r2SCAN predicts that glassy SiO2–MgO (79 mol% SiO2, 21 mol% MgO) (remark: a learned potential made the glass) has an energy of formation of -2.892 eV/atom. r2SCAN predicts that glassy (Al2O3)0.514(Y2O3)0.229(Sc2O3)0.092(SiO2)0.165 (remark: a learned potential made the glass) has an energy of formation of -3.336 eV/atom. r²SCAN+D3 gives amorphous Sb18Si17Se33.1S31.9 (remark: a learned potential made the glass) an energy of formation of -0.372 eV/atom. r2SCAN predicts that non-crystalline SiTaOxNy (Si:Ta = 55:45, O:N = 92:8) (remark: a learned potential made the glass) has an energy of formation of -2.738 eV/atom. r2SCAN gives amorphous Si41Al33Y26 oxide (remark: a learned potential made the glass) an energy of formation of -3.225 eV/atom. r2SCAN gives glassy (Al2O3)0.37(SiO2)0.63 (remark: a learned potential made the glass) an energy of formation of -2.998 eV/atom. r2SCAN predicts that glassy Mg0.5Si0.4Ta0.1O0.86N0.46 (remark: a learned potential made the glass) has an energy of formation of -2.229 eV/atom. r²SCAN+D3 predicts that glassy Ge18Si17Se65 (at.%) (remark: a learned potential made the glass) has an energy of formation of -0.290 eV/atom.